HISS gives a silicon dangling bond back-bonded to one oxygen and two germanium atoms near the interface of HfO2/SiO2 on Si0.75Ge0.25(001) biaxially strained to match silicon (0.4 Å into the Si0.75Ge0.25 from interface 4, the lower (001) face of Si0.75Ge0.25 against SiO2, total charge -1, reaction: Si-H + H in a bond of the channel → bare Si + H2) (remark: one path at one site in one model; the bonds that change differ from those named; the same calculation in HSE06 missed its lab check) an energy of the initial state relative to the neutral dangling bond alone, H2 in the gas and an electron at the conduction edge of Si0.75Ge0.25 of -1.08 eV and an energy of the transition state relative to the neutral dangling bond alone, H2 in the gas and an electron at the conduction edge of Si0.75Ge0.25 of 0.71 eV.